First-principles data

Task: estimate the transition-state theory on r2SCAN+rVV10 (no better than guessing on published processes) result for the initial uptake of bis(2,4-dimethylpentadienyl)ruthenium after the inhibitor acetic acid (100 Pa; a full layer wherever it stays) on adsorbate-free Ru(0001) against non-crystalline Si3N4 with 4.3 NH2 and 4.3 NH per square nanometre (precursor pressure at the surface 10 Pa) (remark: this method missed its lab check on sticking probabilities; first steps on ideal surfaces, not a film's selectivity; one patch of a glass that a learned potential made; the slab has a lower form; this approach missed its lab check on selectivity; uptake on Ru(0001) is rough; uptake on Si3N4 is rough).
Answer: log10(R_Ru(0001)/R_Si3N4) for uptake at 150 °C -13.8, log10(R_Ru(0001)/R_Si3N4) for uptake at 250 °C -11.3 and log10(R_Ru(0001)/R_Si3N4) for uptake at 350 °C -9.5